Q: What does PW6B95-D3(BJ)//ωB97X-D3(BJ) give for gaseous Mo(N(CH3)2)3(HCOO)?
A: The triplet energy relative to the singlet state is 11.3 kJ/mol.

Q: What does ωB97M-V//ωB97X-D3(BJ) give for gaseous WH2(CH3C(O)O)Cp?
A: The triplet energy relative to the singlet state is 18.6 kJ/mol.

Q: What does ωB97M-V//ωB97X-D3(BJ) give for gaseous Ni(Me-amd)(HCOO) (Me-amd: N,N'-dimethylacetamidinate) (remark: spin-contaminated)?
A: The triplet energy relative to the singlet state is 4.3 kJ/mol.